When the Y-Pd-Ag compound Y4Pd2Ag [R-3m] is calculated with r2SCAN meta-GGA, the σ_abs/V for a small spherical nanoparticle in water at λ = 400–700 nm is 34 μm²/μm³ and the σ_abs/V for a small spherical nanoparticle in water at λ = 700–1350 nm is 7.0 μm²/μm³.